{"compound": "aluminum nitride (AlN)", "space_group": "P63mc, #186", "system": "ordered alloy with carbon at a site fraction x = 1/8 on the aluminum sublattice, wurtzite structure, neutral Al7CN8 cell of symmetry Cm, in tension along [0001], other stresses relaxed", "method": "r2SCAN meta-GGA", "remark": "the cell distorts with no load, and only one orientation of that was followed", "d(Al–N) of the most stretched bond at tensile strain ε = 12.5% [Å]": 2.400, "d(Al–N) of the most stretched bond at tensile strain ε = 12.8% [Å]": 2.434, "d(Al–N) of the most stretched bond at tensile strain ε = 13.1% [Å]": 2.464, "d(Al–N) of the most stretched bond at tensile strain ε = 13.4% [Å]": 2.501, "d(Al–N) of the most stretched bond at tensile strain ε = 13.8% [Å]": 2.564}